| formula | system | theory | remark | result |
|---|---|---|---|---|
| a 3-atom Mg cluster on hydroxylated monoclinic HfO2(-111), with 2.3 terminal OH and 2.3 bridging OH per nm² | lowest form found, unreacted with the surface | rev-vdW-DF2 | the same calculation in r2SCAN+rVV10 missed its lab check; may include a change of the surface itself | reaction energy for cluster(N) → cluster(N−1) + isolated adatom, all adsorbed 0.28 eV |
| clean ZrN(100) surface with an adsorbed Sn_4 cluster | most favorable adsorption geometry found, cluster unreacted with the surface | RPBE | the same calculation in r2SCAN+rVV10 missed its lab check; the program warned about an electronic state | reaction energy for cluster(N) → cluster(N−1) + isolated adatom, all adsorbed -0.18 eV |
| 6-atom Sn cluster on bare C54-TiSi₂(001) | most favorable adsorption geometry found, cluster unreacted with the surface | RPBE | the same calculation in r2SCAN+rVV10 missed its lab check; rests on an intact structure that is metastable against reacting with the surface; the thin slab distorts; the surface is metastable, as it has a lower form | reaction energy for cluster(N) → cluster(N−1) + isolated adatom, all adsorbed -0.05 eV; dissociation energy into adsorbed 3-atom and 3-atom clusters 0.22 eV |
| Au_6 cluster on clean Si-Co-Si-trilayer-terminated CoSi₂(111) | most favorable adsorption geometry found, cluster unreacted with the surface | RPBE | the same calculation in r2SCAN+rVV10 missed its lab check; a larger cell may hold a lower, longer shape | reaction energy for cluster(N) → cluster(N−1) + isolated adatom, all adsorbed -0.31 eV |
| Au_6 cluster on TiN(111) with F at 100% of the next-layer N sites | most favorable adsorption geometry found, cluster unreacted with the surface | RPBE | the same calculation in r2SCAN+rVV10 missed its lab check; the intact adatom is only metastable; a larger cell may hold a lower, longer shape; the program warned about an electronic state; an idealized termination | reaction energy for cluster(N) → cluster(N−1) + isolated adatom, all adsorbed 2.69 eV |
| Co_5 cluster on the clean α-MoO₃(010) surface | most favorable adsorption geometry found, cluster unreacted with the surface | r2SCAN+rVV10 | this method missed its lab check; an atom lies within the surface; may include a change of the surface itself; includes the cost of raising sunken adatoms to the surface; the flat form isn't level | reaction energy for cluster(N) → cluster(N−1) + isolated adatom, all adsorbed -0.76 eV |
| cluster of 5 Zn atoms on Mo(110) precovered with 0.5 ML of O at threefold sites in a (2×1) pattern | most favorable adsorption geometry found, cluster unreacted with the surface | RPBE | the same calculation in r2SCAN+rVV10 missed its lab check; a larger cell may hold a lower, longer shape; rests on an intact structure that is metastable against reacting with the surface; a cluster changed between flat and heaped in this method; the flat form isn't level | reaction energy for cluster(N) → cluster(N−1) + isolated adatom, all adsorbed 0.32 eV |
| a 6-atom Mn cluster on a free monolayer of MoS2, with one top S in 16 missing | lowest form found, unreacted with the surface | DFT (PBEsol) | the same calculation in r2SCAN+rVV10 missed its lab check; each separated part has a vacancy of its own; rests on an intact structure that is metastable against reacting with the surface; the program warned about an electronic state; a cluster changed between flat and heaped in this method; its magnetic state differs between methods; the flat form isn't level | reaction energy for cluster(N) → cluster(N−1) + isolated adatom, all adsorbed -0.74 eV; dissociation energy into adsorbed 3-atom and 3-atom clusters 0.56 eV |
| 4-atom Ni cluster on CH₃-covered Si(111) with full coverage of one CH₃ on each top-layer Si atom | most favorable adsorption geometry found, cluster unreacted with the surface | r2SCAN+rVV10 | this method missed its lab check; an atom lies within the surface; may include a change of the surface itself; the lowest form lies wholly beneath the top layer; the flat form isn't level | reaction energy for cluster(N) → cluster(N−1) + isolated adatom, all adsorbed 0.65 eV |